DFT results

ωB97X-D3(BJ) run on O-transfer channel of the gas-phase MoO2I2 + CO reaction leading to MoOI2 + CO2 finished: partial atomic charge (Hirshfeld) on Mo in product 1 = 0.60 e, C-O distance (new bond, second product) = 1.16 Å, BO_Mayer(C–O) of the new bond in product 2 = 2.11, q_Hirshfeld(C) in product 2 = 0.35 e
ωB97X-D3(BJ) run on vapor-phase conversion of MoOCl4 and SiH3 into MoOCl3 and SiH3Cl by an abstraction mechanism finished: partial atomic charge (Hirshfeld) on Mo in product 1 = 0.76 e, Si-Cl distance (new bond, second product) = 2.05 Å, BO_Mayer(Si–Cl) of the new bond in product 2 = 1.13, q_Hirshfeld(Si) in product 2 = 0.34 e